orthorhombic Mg2GaPN4 [Pmn21] was studied in HLE17, where its theoretical widest gap near the Fermi level equals 3.193 eV and its theoretical gap between filled and empty levels equals 3.193 eV.